Computed values

Calculations on C6H18Cl2CoN18O4 [P1] with r2SCAN+rVV10 yield a m*_DOS (electrons) of 16 m_0, an effective density of states in the conduction band at 300 K of 1.6e+21 per cm³, an energy separation to the next conduction band of the same spin of 1.39 eV, an opposite-spin CB edge relative to the overall CB minimum of 1.04 eV, a m*_DOS,h of 17 m_0 and a valence band effective density of states Nv at 300 K of 1.7e+21 per cm³.
Calculations on PbAcCuS3 [P21/m] with r2SCAN + spin-orbit coupling yield a bandgap (r2SCAN, SOC included) of 1.53 eV.
Calculations on CuNb2Te4 [C2/m] with r2SCAN yield a ratio of absorption cross-section to particle volume for a small sphere suspended in water at wavelengths of 400 to 700 nm of 11 μm²/μm³ and a ratio of absorption cross-section to particle volume for a small sphere suspended in water at wavelengths of 700 to 1350 nm of 6.2 μm²/μm³.
Calculations on cubic CsClO4 with r2SCAN + spin-orbit coupling yield a spin-orbit-induced spin splitting in the valence band of 0.00 meV and a conduction-band spin splitting of 0.00 meV.
With r2SCAN, we obtain for Y8Rh5C12 [C2/m] (remark: metallic, and in good metals electrons carry most of the heat) a Wiedemann–Franz estimate of the electron thermal conductivity in PBEsol at 300 K of 7.3 W/m·K, a B/G of 1.87, a longitudinal sound velocity of 5.66 km/s, a transverse speed of sound of 3.16 km/s, an average acoustic velocity of 3.52 km/s, a Debye temp. of 428 K and a minimum lattice thermal conductivity of 1.1 W/m·K.
With r2SCAN+U, we obtain for MnTaO4 [C2/m] an E(VB) − E(VB−1) in the spin channel of the valence-band maximum of 0.77 eV.
With r2SCAN, we obtain for Sr2InGa3 [Fmmm] a shortest Ga–Ga bond length of 2.48 Å, a nearest-neighbour In–Ga distance of 2.65 Å, a nearest-neighbour Sr–Ga distance of 3.45 Å and a nearest-neighbour Sr–In distance of 3.52 Å.
With r2SCAN, we obtain for LiSrMgSn2 [I-4m2] an atomic volume of 27.0 Å^3/atom.
Calculations on PaCl5 [C2/c] with r2SCAN+rVV10 yield an occupation n_6d per Pa atom of 2.5, an occupation n_5f per Pa atom of 1.6, an occupied Pa 5f band centre relative to the VBM of -1.05 eV, an occupation n_3p per Cl atom of 5.2 and an occupied Cl 3p band centre relative to the VBM of -1.33 eV.
With r2SCAN+rVV10, we obtain for K4U3HfS8 [R-3m] an atomic volume of 25.2 Å^3/atom.
Calculations on MgMn3Pd4 [Fmmm] with r2SCAN yield a resistivity–mean free path product along the worst axis of 37.7 ×10⁻¹⁶ Ω m².
Calculations on FeNi14Ge [Amm2] with r2SCAN yield a magnetisation μ0M of 0.81 T and an electron spin polarisation at εF of -71 %.
With r2SCAN+rVV10, we obtain for Ta2NiTe7 [C2/m] a plasma frequency of 1.23 eV, a root-mean-square Fermi velocity of 3.31 ×10⁵ m/s, a product of resistivity and mean free path of 116 ×10⁻¹⁶ Ω m², an ωp,min of 0.43 eV, a largest intraband plasma frequency of 1.90 eV and a ρ0λ along the best axis of 50.3 ×10⁻¹⁶ Ω m².
Calculations on LiCrF4 [I41md] with r2SCAN+U yield an effective mass of holes in the a–b plane of 22 m_0 and a mh* (∥ c) of 36 m_0.
With r2SCAN+rVV10 shifted to the HSE06 gap, we obtain for Tl6TeS2 [P31m] a RI at 589 nm (polarization ⊥ c) of 4.74 and a refractive index nc at 589 nm of 5.04.
Calculations on Na2YAcSe4 [P2/m] with r2SCAN+rVV10 yield an enthalpy of formation of -1.97 eV/atom.